Simulation summary

Task: estimate the HSE06 result for a (110) slab of CuMg₄Pd₅ in P4/mmm (8.9 Å slab).
Answer: work function Φ 4.07 eV

Q: What does HSE06 give for a (100) slab of GaIn₂Zr in I4/mmm (4.1 Å slab)?
A: The work function Φ is 3.85 eV.